HSE06 gives a La-for-Zr substitution paired with a Si-for-Zr substitution (La_{Zr}–Si_{Zr}) in baddeleyite (zirconium(IV) oxide) (charge 0, spin 1/2, about C1 symmetry, nucleus: Zr with 7 O at 2.06 to 2.28 Å, 2.19 Å from the atom with the most spin) (remark: a lower, rearranged state exists; the isotropic part lacks core polarization) an anisotropic component (A∥ − A_iso)/2 of the ⁹¹Zr hyperfine tensor of -1.43 MHz.
HSE06 predicts that a W-for-Hf substitution paired with an Y-for-Hf substitution (W_{Hf}–Y_{Hf}) in hafnium zirconate in Pc (polar orthorhombic phase, Hf and Zr in alternate (001) planes, charge 0, spin 1/2, about C1 symmetry, nucleus: Zr with 7 O at 2.02 to 2.27 Å, 3.41 Å from the atom with the most spin) (remark: hardly checked against measurements for such a metal; the isotropic part lacks core polarization) has an anisotropic component (A∥ − A_iso)/2 of the ⁹¹Zr hyperfine tensor of -0.75 MHz.
DD-PBE0 on HSE06 geometries gives Zr on Al's site next to Zr on Al's site in wurtzite AlN in P63mc (charge -1, spin 1/2, about Cs symmetry, nucleus: Zr with 5 N at 2.11 to 2.62 Å, part of the defect and with the most spin) (remark: hardly checked against measurements for such a metal; the orbital term is left out, and may be large; the isotropic part lacks core polarization) an anisotropic component (A∥ − A_iso)/2 of the ⁹¹Zr hyperfine tensor of 8.95 MHz.
DD-PBE0 on HSE06 geometries predicts that a Ba-for-Hf substitution paired with a Zr-for-Hf substitution (Ba_{Hf}–Zr_{Hf}) in monoclinic hafnium(IV) oxide (charge -1, spin 1/2, about C1 symmetry, nucleus: Zr with 7 O at 1.93 to 2.28 Å, part of the defect, 4.68 Å from the atom with the most spin) (remark: this charge is never the stable one; the isotropic part lacks core polarization) has an anisotropic component (A∥ − A_iso)/2 of the ⁹¹Zr hyperfine tensor of -0.08 MHz.